formula	case	method	remark	hole barrier height for polarization directed toward the interface [eV]
a shorted capacitor of polar (Pca21) HfO2 (001) between N-ended VN(111) electrodes	8 cation planes thick, rock-salt VN strained to fit the film, abrupt single-domain model, polarization counted from cubic fluorite	spin-polarized r2SCAN+rVV10 on geometries relaxed without spin	the same calculation in HSE06 missed its lab check; an electrode reconstructed	0.56
orthorhombic (Pca2_1) Hf₀.₅Zr₀.₅O₂(001) ferroelectric capacitor with Au(111) electrodes at zero bias	8 cation planes thick, ordered alloy, fcc Au strained to fit the film, abrupt single-domain model, polarization counted from cubic fluorite	RPBE on r2SCAN+rVV10 geometries	the same calculation in HSE06 missed its lab check; an electrode reconstructed	1.47